Simulation summary

A Ga atom (bonded to 4 O; 2.77 Å from the defect) at an O vacancy holding one H (charge +1; as H on metal; the missing O was bonded to 1 In, 2 Ga and 1 Zn; nearest metals Ga at 1.9 Å, Zn at 2.1 Å, In at 2.3 Å, Ga at 2.5 Å and Ga at 2.9 Å) in amorphous-phase InGaZnO4 was studied in r2SCAN (remark: not checked against measurements; a learned potential made the glass; without the cell's charged background, about 0.2 eV higher per unit of positive charge; with the core hole its sign may differ), where its initial-state Ga 1s binding-energy shift (relative to its element's mean in the defect-free film) equals 0.02 eV and its initial-state Ga 1s binding-energy shift (relative to the same atom without the defect) equals 0.07 eV.

Within r2SCAN, a Ga atom (bonded to 4 O; 3.47 Å from the defect) at an O vacancy (charge 0; the missing O was bonded to 3 Ga; nearest metals Ga at 1.5 Å, Ga at 1.6 Å, Ga at 2.2 Å, Ga at 3.5 Å and Ga at 3.9 Å) in amorphous oxide of In and Ga in the atomic ratio 1:5 (remark: not checked against measurements; a learned potential made the glass; with the core hole its sign may differ) is found to have an initial-state Ga 1s binding-energy shift (relative to its element's mean in the defect-free film) of 0.49 eV and an initial-state Ga 1s binding-energy shift (relative to the same atom without the defect) of 0.13 eV.

A Ga atom (with a share of the trapped electrons; neighbours O at 1.95, 1.95, 2.04 and 2.05 Å; nearest metal Ga at 2.42 Å; 2.61 Å from the defect) at interstitial H (charge -1; as a hydroxyl; nearest metals Ga at 2.6 Å, Ga at 2.6 Å, Ga at 2.8 Å, Ga at 2.9 Å and Ga at 3.1 Å) in amorphous-phase Ga2O3 was studied in r2SCAN (remark: not checked against measurements; a learned potential made the glass; metals trap two of the electrons, and in HSE06 such forms are almost never as stable as charge +1; includes a lasting rearrangement of the glass; without the cell's charged background, about 0.2 eV higher per unit of positive charge; with the core hole its sign may differ), where its initial-state Ga 1s binding-energy shift (relative to its element's mean in the defect-free film) equals -0.33 eV and its initial-state Ga 1s binding-energy shift (relative to the same atom without the defect) equals 0.22 eV.

Within r2SCAN, a Ga atom (bonded to 5 O; 3.94 Å from the defect) at an O vacancy holding one H (charge +1; as H on metal; the missing O was bonded to 2 In and 2 Ga; nearest metals Ga at 1.8 Å, Ga at 2.0 Å, In at 2.3 Å, In at 2.4 Å and Ga at 3.4 Å) in amorphous oxide with a metal composition of In:Ga:Zn = 4:1:1 (remark: not checked against measurements; a learned potential made the glass; without the cell's charged background, about 0.2 eV higher per unit of positive charge; with the core hole its sign may differ) is found to have an initial-state Ga 1s binding-energy shift (relative to its element's mean in the defect-free film) of -0.10 eV and an initial-state Ga 1s binding-energy shift (relative to the same atom without the defect) of 0.09 eV.